Relaxed structures from a DFT study of a Ge dangling bond (backed by three O) near the interface of GeO2 on Ge(110)

They can include metastable forms and reference structures, such as a clean host or a free molecule. Learned potentials proposed many of the starting structures, and made any amorphous part.

A reaction's end (Ge127H5O71, net moment 1 μB), relaxed in HSE06:
203
Lattice="11.3532 0 0 0 12.0419 0 -0.2367 0.3268 27.2834" pbc="T T T"
Ge 2.782 2.089 0.689
Ge 8.461 6.128 0.736
Ge 2.623 6.157 0.762
Ge 2.654 10.082 0.786
Ge 8.413 10.114 0.806
Ge 1.326 0.128 0.854
Ge 7.108 0.12 0.934
Ge 7.253 3.983 0.886
Ge 1.333 4.061 0.875
Ge 8.661 1.96 0.977
Ge 1.198 8.13 1.029
Ge 7.047 8.12 1.015
Ge 4.25 2.113 2.704
Ge 4.233 6.097 2.714
Ge 5.583 0.063 2.826
Ge 5.71 4.095 2.816
Ge 9.873 6.109 2.811
Ge 4.161 10.096 2.796
Ge 9.823 10.137 2.84
Ge -0.009 0.045 2.916
Ge -0.008 4.13 2.926
Ge 10.007 2.091 2.969
Ge 5.625 8.111 2.974
Ge 11.234 8.139 3.035
Ge 2.817 2.1 4.75
Ge 7.017 0.085 4.832
Ge 2.842 6.103 4.79
Ge 8.463 6.101 4.844
Ge 1.421 0.065 4.883
Ge 8.46 2.088 4.866
Ge 1.418 4.115 4.892
Ge 7.043 4.1 4.871
Ge 1.397 8.097 4.932
Ge 2.813 10.099 4.852
Ge 8.444 10.135 4.859
Ge 7.047 8.109 4.956
Ge 5.624 0.095 6.839
Ge 4.203 2.098 6.798
Ge 4.229 6.111 6.836
Ge 9.893 10.117 6.844
Ge -0.038 0.086 6.86
Ge 9.897 2.093 6.855
Ge -0.036 4.105 6.873
Ge 5.634 4.099 6.867
Ge 9.889 6.102 6.861
Ge -0.044 8.105 6.903
Ge 4.23 10.11 6.856
Ge 5.647 8.109 6.958
Ge 2.773 2.098 8.807
Ge 2.801 6.113 8.843
Ge 2.783 10.113 8.84
Ge 7.072 12.132 8.815
Ge 8.489 2.099 8.855
Ge 1.371 4.118 8.882
Ge 7.067 4.1 8.861
Ge 8.491 6.105 8.898
Ge 1.369 8.101 8.894
Ge 8.478 10.113 8.855
Ge 1.365 12.124 8.867
Ge 7.067 8.1 8.961
Ge 4.213 2.092 10.79
Ge 5.624 4.099 10.836
Ge 4.24 10.103 10.808
Ge 5.629 12.124 10.781
Ge 9.913 2.128 10.851
Ge -0.037 4.134 10.899
Ge 4.21 6.098 10.864
Ge -0.026 8.113 10.911
Ge 9.897 10.098 10.851
Ge -0.06 12.125 10.87
Ge 9.86 6.12 10.957
Ge 5.64 8.101 10.98
Ge 7.159 12.129 12.677
Ge 2.785 2.069 12.781
Ge 8.459 2.134 12.808
Ge 2.907 10.146 12.835
Ge 1.413 12.085 12.825
Ge 1.365 4.077 12.913
Ge 6.943 4.099 12.891
Ge 2.798 6.099 12.88
Ge 1.454 8.141 12.879
Ge 8.492 10.079 12.85
Ge 8.373 6.111 12.97
Ge 6.983 8.148 13.079
Ge 5.871 0.257 14.686
Ge 9.852 1.944 14.805
Ge 4.198 2.03 14.77
Ge -0.037 8.067 14.817
Ge 9.898 10.042 14.838
Ge 4.359 10.377 14.835
Ge -0.053 12.017 14.779
Ge 11.19 4.004 14.868
Ge 5.44 4.14 14.882
Ge 9.897 6.08 14.907
Ge 4.139 6.239 14.951
Ge 5.513 8.257 15.176
O 7.029 0.351 16.072
O 3.106 1.626 16.115
O 6.716 3.971 16.106
H 9.008 10.035 16.082
O 3.136 10.702 16.065
O 0.824 4.063 16.348
O 3.006 6.223 16.319
O 0.786 11.977 16.341
O 0.803 8.113 16.382
O 9.084 6.344 16.476
Ge 8.457 1.224 16.673
Ge 2.472 12.162 16.733
O 6.135 8.177 16.85
H 6.33 11.434 17.205
Ge 2.024 7.288 17.282
O 5.625 10.897 17.617
O 9.219 12.069 17.749
O 11.108 1.931 17.758
Ge 6.896 3.7 17.815
O 7.989 2.367 17.916
Ge 0.235 3.581 17.916
Ge 9.138 5.822 18.137
O 2.916 8.542 18.077
Ge 6.101 9.338 18.186
O 2.726 0.236 18.44
O 10.257 4.546 18.453
O 7.565 5.143 18.513
O 1.301 6.315 18.53
O 5.422 3.207 18.602
Ge 10.415 0.721 18.817
O 7.717 9.281 18.844
O 1.524 3.603 19.07
O 9.474 7.131 19.247
O 0.153 11.534 19.39
O 3.811 5.283 19.463
Ge 2.074 5.162 19.596
O 5.083 9.051 19.572
Ge 3.373 8.875 19.725
Ge 1.836 11.718 19.824
Ge 4.782 3.952 20.039
Ge 8.26 8.124 20.019
O 9.888 1.648 20.18
O 6.938 7.081 20.445
O 2.472 10.206 20.379
O 3.127 7.627 20.903
O 3.656 3.079 21.019
O 6.151 4.368 21.021
O 1.963 0.824 21.123
O 1.487 5.429 21.206
O 7.557 0.668 21.331
O 4.718 0.534 21.536
O 8.749 8.966 21.473
Ge 9.012 1.559 21.657
Ge 6.684 5.887 21.657
Ge 3.358 1.574 21.833
Ge 1.964 6.913 21.969
O 8.662 3.179 22.116
O 0.553 7.905 22.187
O 6.264 10.389 22.206
Ge 6.22 12.137 22.286
O 5.351 6.503 22.607
O 8.085 5.706 22.691
Ge 7.695 9.54 22.759
O 10.037 0.945 22.918
O 0.002 10.513 23.049
H 3.337 10.642 23.166
O 2.966 1.827 23.515
Ge 8.63 4.238 23.477
O 2.659 6.469 23.506
Ge 0.234 8.889 23.58
O 8.531 10.75 23.665
H 2.935 11.034 23.657
O 7.205 8.279 23.834
Ge 10.092 11.486 23.758
O 6.316 0.805 23.881
Ge 5.742 7.364 24.056
O 10.208 4.476 24.178
O 4.57 3.899 24.383
O 10.143 8.343 24.43
O 4.442 8.416 24.581
O 7.449 3.759 24.674
O 1.554 8.71 24.736
Ge 3.092 3.043 24.763
O 1.771 4.197 24.796
Ge 2.036 7.03 25.02
O 0.192 2.107 25.168
Ge 0.09 3.86 25.244
Ge 5.956 4.463 25.262
O 6.112 6.195 25.281
Ge 5.425 12.285 25.315
O 10.44 11.637 25.448
O 0.447 6.351 25.471
O 5.945 10.592 25.546
Ge 10.451 7.421 25.885
Ge 4.745 9.414 25.992
O 3.248 2.254 26.322
Ge 10.848 1.032 26.368
O 9.083 6.521 26.442
O 3.074 6.723 26.381
O 3.367 10.324 26.554
O 6.059 1.041 26.74
O 9.352 1.847 26.805
H 9.058 10.408 26.85
O 5.751 4.072 26.937
O -0.209 4.211 26.941
O 5.396 8.372 27.207
O 10.944 8.507 27.157

A reaction's end (Ge127H5O71, net moment 1 μB), relaxed in HSE06:
203
Lattice="11.3532 0 0 0 12.0419 0 -0.2367 0.3268 27.2834" pbc="T T T"
Ge 2.78 2.104 0.699
Ge 1.342 0.129 0.85
Ge 8.483 6.127 0.753
Ge 2.627 6.164 0.77
Ge 2.668 10.074 0.808
Ge 8.41 10.113 0.807
Ge 7.1 0.12 0.926
Ge 7.266 3.985 0.883
Ge 1.331 4.072 0.892
Ge 8.662 1.955 0.972
Ge 1.201 8.135 1.045
Ge 7.064 8.107 1.043
Ge 4.258 2.117 2.709
Ge 4.24 6.1 2.72
Ge 5.594 0.068 2.835
Ge 5.72 4.098 2.815
Ge 9.884 6.104 2.828
Ge 4.174 10.101 2.813
Ge 9.826 10.139 2.84
Ge 0.002 0.041 2.913
Ge -0.005 4.124 2.941
Ge 10.009 2.083 2.967
Ge 5.633 8.113 2.992
Ge 11.235 8.139 3.047
Ge 7.026 0.087 4.84
Ge 2.827 2.099 4.756
Ge 2.848 6.101 4.795
Ge 1.429 0.065 4.885
Ge 8.469 2.087 4.87
Ge 1.426 4.111 4.902
Ge 7.051 4.099 4.872
Ge 8.468 6.1 4.855
Ge 1.405 8.097 4.938
Ge 2.821 10.099 4.863
Ge 8.453 10.137 4.864
Ge 7.057 8.111 4.97
Ge 5.633 0.094 6.847
Ge 4.212 2.096 6.804
Ge 4.238 6.109 6.841
Ge 9.902 10.117 6.848
Ge -0.029 0.085 6.863
Ge 9.906 2.092 6.859
Ge -0.026 4.103 6.882
Ge 5.642 4.097 6.869
Ge 9.899 6.101 6.868
Ge -0.035 8.104 6.909
Ge 4.238 10.109 6.865
Ge 5.655 8.108 6.969
Ge 2.783 2.095 8.813
Ge 2.811 6.111 8.849
Ge 2.792 10.112 8.848
Ge 7.083 12.13 8.821
Ge 8.498 2.097 8.859
Ge 1.382 4.116 8.889
Ge 7.077 4.098 8.863
Ge 8.501 6.103 8.903
Ge 1.379 8.099 8.9
Ge 8.489 10.111 8.86
Ge 1.374 12.122 8.871
Ge 7.077 8.098 8.969
Ge 4.225 2.089 10.795
Ge 5.635 4.096 10.838
Ge 4.251 10.101 10.814
Ge 5.64 12.121 10.786
Ge 9.924 2.126 10.853
Ge -0.026 4.131 10.904
Ge 4.222 6.095 10.868
Ge -0.015 8.109 10.917
Ge 9.908 10.095 10.855
Ge -0.05 12.122 10.874
Ge 9.871 6.118 10.961
Ge 5.651 8.099 10.987
Ge 7.17 12.126 12.681
Ge 2.796 2.066 12.785
Ge 8.47 2.131 12.811
Ge 2.918 10.143 12.84
Ge 1.425 12.081 12.828
Ge 1.377 4.074 12.917
Ge 6.954 4.096 12.893
Ge 2.81 6.095 12.885
Ge 1.466 8.137 12.884
Ge 8.504 10.075 12.855
Ge 8.384 6.107 12.973
Ge 6.995 8.145 13.085
Ge 5.882 0.253 14.689
Ge 9.867 1.939 14.805
Ge 4.21 2.026 14.774
Ge -0.025 8.062 14.821
Ge 9.911 10.037 14.842
Ge 4.37 10.373 14.839
Ge -0.04 12.012 14.782
Ge 11.204 3.999 14.871
Ge 5.453 4.136 14.883
Ge 9.911 6.074 14.907
Ge 4.152 6.234 14.955
Ge 5.525 8.254 15.18
O 7.04 0.346 16.074
O 3.118 1.623 16.12
O 6.733 3.965 16.103
H 9.021 10.029 16.086
O 3.151 10.698 16.073
O 3.019 6.218 16.324
O 0.799 11.971 16.345
O 0.84 4.057 16.35
O 0.815 8.106 16.387
O 9.093 6.335 16.474
Ge 8.471 1.217 16.672
Ge 2.485 12.159 16.738
O 6.147 8.176 16.853
H 6.342 11.433 17.211
Ge 2.037 7.283 17.287
O 5.637 10.896 17.624
O 9.235 12.061 17.744
O 11.125 1.925 17.759
Ge 6.913 3.693 17.811
O 8.006 2.361 17.915
Ge 0.251 3.575 17.918
Ge 9.153 5.814 18.134
O 2.932 8.537 18.079
Ge 6.114 9.336 18.189
O 2.74 0.235 18.446
O 10.271 4.539 18.451
O 7.58 5.135 18.513
O 1.316 6.31 18.536
O 5.438 3.201 18.596
Ge 10.43 0.713 18.814
O 7.732 9.282 18.843
O 1.538 3.598 19.075
O 9.492 7.127 19.238
O 0.168 11.528 19.391
O 3.827 5.274 19.465
Ge 2.09 5.157 19.601
O 5.097 9.048 19.576
Ge 3.387 8.871 19.727
Ge 1.849 11.714 19.828
Ge 4.8 3.944 20.035
Ge 8.28 8.12 20.011
O 9.892 1.636 20.174
O 6.954 7.078 20.432
O 2.484 10.2 20.38
O 3.138 7.62 20.901
O 3.679 3.059 21.007
O 6.167 4.363 21.018
O 1.975 0.815 21.131
O 1.506 5.421 21.213
O 7.544 0.717 21.349
O 8.777 8.955 21.465
O 4.712 0.518 21.641
Ge 6.695 5.887 21.645
Ge 9.027 1.571 21.656
Ge 3.355 1.581 21.854
Ge 1.977 6.909 21.972
O 8.723 3.204 22.1
O 0.563 7.899 22.189
O 6.303 10.389 22.198
Ge 6.249 12.134 22.324
O 5.362 6.507 22.592
O 8.092 5.714 22.685
Ge 7.726 9.531 22.752
O 10.049 0.948 22.914
O 0.03 10.518 23.042
H 3.127 10.674 23.265
O 2.906 1.885 23.511
Ge 8.643 4.249 23.469
O 2.672 6.471 23.511
Ge 0.253 8.894 23.577
O 8.564 10.738 23.657
O 7.226 8.271 23.822
Ge 10.118 11.489 23.752
O 6.391 0.736 23.941
Ge 5.764 7.358 24.043
O 10.204 4.507 24.199
O 4.575 3.9 24.376
O 10.159 8.36 24.432
O 7.449 3.74 24.64
O 4.467 8.403 24.589
O 1.576 8.716 24.728
Ge 3.079 3.083 24.77
O 1.765 4.242 24.817
Ge 2.045 7.033 25.024
H 3.999 12.284 25.033
O 0.198 2.136 25.176
Ge 5.97 4.454 25.25
Ge 0.087 3.888 25.262
O 6.138 6.185 25.264
Ge 5.473 12.188 25.322
O 10.465 11.647 25.44
O 0.452 6.371 25.486
O 5.991 10.524 25.614
Ge 10.459 7.446 25.893
Ge 4.77 9.353 26.032
O 3.24 2.31 26.333
Ge 10.862 1.043 26.365
O 3.08 6.731 26.39
O 9.092 6.547 26.453
O 3.388 10.254 26.589
O 5.965 0.984 26.764
O 9.357 1.844 26.802
O 5.776 4.062 26.925
H 9.057 10.403 26.851
O -0.215 4.229 26.96
O 5.42 8.296 27.23
O 10.958 8.534 27.16
